Simulation summary

Within r2SCAN meta-GGA, Au<sub>4</sub>PdBa<sub>5</sub> in No. 123 is found to have a C11 of 61.3 GPa, a C12 of 24.6 GPa, a C13 of 25.1 GPa, a C33 of 60.2 GPa, a C44 of 12.1 GPa and a C66 of 12.4 GPa.
Within r2SCAN meta-GGA, Ti<sub>2</sub>K<sub>2</sub>O<sub>5</sub> in No. 12 is found to have a C11 of 116 GPa, a C12 of 83.1 GPa, a C13 of 32.6 GPa, a C22 of 148 GPa, a C23 of 50.8 GPa and a C33 of 80.2 GPa.
AlRh<sub>2</sub>Mg in No. 123 was studied in r2SCAN meta-GGA, where its C11 equals 310 GPa, its C12 equals 98.4 GPa, its C13 equals 108 GPa, its C33 equals 300 GPa, its C44 equals 101 GPa and its C66 equals 94.1 GPa.
Within r2SCAN meta-GGA, SrGeS<sub>2</sub> in No. 6 is found to have a C46 of -1.4 GPa.
CdPt<sub>5</sub>As in No. 123 was studied in r2SCAN meta-GGA, where its C11 equals 271 GPa, its C12 equals 195 GPa, its C13 equals 159 GPa, its C33 equals 277 GPa, its C44 equals 65.7 GPa and its C66 equals 102 GPa.
Y<sub>2</sub>GeAs in No. 63 was studied in r2SCAN meta-GGA, where its C44 equals 31.8 GPa, its C55 equals 89.9 GPa and its C66 equals 47.5 GPa.
IrNi<sub>6</sub>Ca<sub>3</sub>B<sub>2</sub> in No. 166 was studied in r2SCAN meta-GGA, where its C11 equals 205 GPa, its C12 equals 78.9 GPa, its C13 equals 82.7 GPa, its C33 equals 258 GPa, its C44 equals 51.2 GPa and its C14 equals 5.7 GPa.
Hf3Ni2Pt2As4 in Pm was studied in r2SCAN meta-GGA, where its C46 equals 8.5 GPa.
Within r2SCAN meta-GGA, Pt<sub>3</sub>NiB<sub>2</sub> in No. 6 is found to have a C11 of 238 GPa, a C12 of 176 GPa, a C13 of 205 GPa, a C22 of 318 GPa, a C23 of 181 GPa and a C33 of 308 GPa.
ordered RbBr<sub>0.2</sub>Cl<sub>0.8</sub> in No. 12 was studied in r2SCAN+rVV10, where its C11 equals 24.6 GPa, its C12 equals 17.5 GPa, its C13 equals 11.5 GPa, its C22 equals 29.0 GPa, its C23 equals 7.3 GPa and its C33 equals 34.7 GPa.
Within r2SCAN meta-GGA, L12 Rh<sub>3</sub>V is found to have a C11 of 444 GPa, a C12 of 198 GPa and a C44 of 212 GPa.
Within r2SCAN meta-GGA, Y3Ni2Sn4 in C2/m is found to have a C11 of 119 GPa, a C12 of 76.7 GPa, a C13 of 36.7 GPa, a C22 of 148 GPa, a C23 of 46.2 GPa and a C33 of 169 GPa.
NiAgF<sub>3</sub> in No. 62 was studied in r2SCAN+U, where its C11 equals 136 GPa, its C12 equals 76.6 GPa, its C13 equals 85.3 GPa, its C22 equals 139 GPa, its C23 equals 93.5 GPa and its C33 equals 143 GPa.
Within r2SCAN meta-GGA, Zn<sub>2</sub>IrRh in No. 8 is found to have a C11 of 314 GPa, a C12 of 134 GPa, a C13 of 147 GPa, a C22 of 338 GPa, a C23 of 149 GPa and a C33 of 299 GPa.
Ti<sub>2</sub>ZnCaO<sub>6</sub> in No. 15 was studied in r2SCAN meta-GGA, where its C44 equals 40.4 GPa, its C55 equals 45.9 GPa, its C66 equals 30.3 GPa, its C15 equals -21.5 GPa, its C25 equals 2.8 GPa and its C35 equals 8.8 GPa.
Fe<sub>2</sub>Sr<sub>2</sub>Si<sub>2</sub>C in No. 12 was studied in r2SCAN meta-GGA, where its C46 equals 5.7 GPa.